First-principles data

[r2SCAN] ZrTi5 (space group Cmmm): 4d-projected local density of states at the Fermi level per eV per zirconium atom = 1.12, 3d-projected local density of states at the Fermi level per eV per titanium atom = 1.17